Within r2SCAN, an O atom (bonded to 2 In and 1 Zn; 3.87 Å from the defect) at an O vacancy (charge 0; the missing O was bonded to 2 Ga and 1 Zn; nearest metals Ga at 1.6 Å, Zn at 1.6 Å, Ga at 1.7 Å, Zn at 3.1 Å and In at 3.3 Å) in amorphous InGaZnO4 (remark: not checked against measurements; a learned potential made the glass; with the core hole its sign may differ) is found to have an initial-state ΔBE(O 1s) vs. the O mean in the defect-free film of -0.29 eV and an initial-state ΔBE(O 1s) vs. the same atom without the defect of -0.07 eV.
Within HSE06, Si2N2O/Si(001) interface with a nearby nitrogen vacancy (4.6 Å into the amorphous Si2N2O from interface 2, at a site bonded to 3 Si) (remark: one site in one model; one charge is only metastable; this method missed its lab check; includes rebonding) is found to have a configuration coordinate displacement ΔQ for the +1/0 transition of 10.7 amu^½ Å.
a slab model of the orthorhombic Pca21 Hf0.5Zr0.5O2 (101) surface (free-standing, 8 cation layers) (polar axis c, Hf and Zr in alternate planes, with 1 × (O replaced by NH) on each face per 37 Å² cell) was studied in r²SCAN+rVV10 (remark: not checked against measurements), where its polar displacement in the middle of the film as a fraction of the bulk value, along the bulk displacement direction equals 64 %, its modulus of the in-plane polar displacement uIP (cations relative to anions, slab centre) equals 0.188 Å and its polar displacement of cations relative to anions at the film center, toward the positive surface equals 0.074 Å.
antipolar orthorhombic (Pbca) HfO2 with Si on 6.25% of the cation sites (clamped to the polar phase's (111) plane at +1% biaxial strain, in its own lowest orientation, one quasi-random Hf30Si2O64 cell) was studied in PBEsol (remark: not checked against measurements), where its shortest cell edge in the pseudocubic setting equals 5.012 Å, its intermediate pseudo-cubic cell parameter equals 5.052 Å and its longest pseudocubic lattice constant equals 5.216 Å.